First-principles data

Calculations on Ta2Mg2CuO8 (C2/c) with r2SCAN meta-GGA yield a mean electron effective mass of 4.50 m_e.
With r2SCAN+rVV10, we obtain for C17H12MnNO4 (P-1) a mean electron effective mass of 23.00 m_e.
Calculations on PbTl2P2O7 (R32) with r2SCAN meta-GGA yield a mean electron effective mass of 0.67 m_e.
With r2SCAN+rVV10, we obtain for C9H12O4 (P1) a mean electron effective mass of 4.90 m_e.
Calculations on C16H18NPS2 (P-1) with r2SCAN+rVV10 yield a mean electron effective mass of 12.00 m_e.
Calculations on Ni3TaMg2Sb3 (Cc) with r2SCAN meta-GGA yield a mean electron effective mass of 0.91 m_e.
Calculations on Sr9H14O2 (P-3) with r2SCAN meta-GGA yield a mean electron effective mass of 1.20 m_e.
With r2SCAN+rVV10, we obtain for PdAgRbCl6 (P312) a mean electron effective mass of 6.60 m_e.
With r2SCAN+U, we obtain for Mn3CrP6O24 (R3) a mean electron effective mass of 5.20 m_e.
Calculations on Sn3TeS8 (R-3m) with r2SCAN+rVV10 yield a mean electron effective mass of 0.44 m_e.
With r2SCAN meta-GGA, we obtain for ZnSnP4O12 (C2/c) a mean electron effective mass of 1.50 m_e.
With r2SCAN meta-GGA, we obtain for ThRu4P12 (Im-3) a mean electron effective mass of 1.10 m_e.